First-principles data

LaZr3 (P-6m2) by r2SCAN -> heat of formation 0.12 eV per atom
ScTaN2O (Pmc21) by PBEsol -> heat of formation -1.91 eV per atom
RbNaZnS2 (C2/c) by r2SCAN+D4+SOC -> heat of formation -1.24 eV per atom
ErMn2Si2 (I4/mmm) by PBEsol -> heat of formation -0.62 eV per atom
K2Ca2I5Br (P1) by r2SCAN+rVV10 -> heat of formation -2.06 eV per atom
Li2GeSSe2 (Imm2) by HSE06 -> heat of formation -0.88 eV per atom
CsRbPbBrI3 (Imm2) by r2SCAN -> heat of formation -1.52 eV per atom
MnCdSe2 (R-3m) by MACE-MPA-0 (machine-learned potential) (remark: doubtful: it relaxed to a cell whose proportions differ from the given one's by over 8%) -> heat of formation -0.33 eV per atom
Sc3CoPd2Ag3Zn3 (Imm2) by HSE06 -> heat of formation -0.47 eV per atom
MgCuGaSe3 (Cm) by TM (remark: doubtful: it includes the strain energy of another functional's geometry) -> heat of formation -0.65 eV per atom
MgLaPt (P4/nmm) by MS-PBEl (remark: doubtful: it includes the strain energy of another functional's geometry) -> heat of formation -0.85 eV per atom
NiPtCu8 (P2/m) by AM05 -> heat of formation -0.04 eV per atom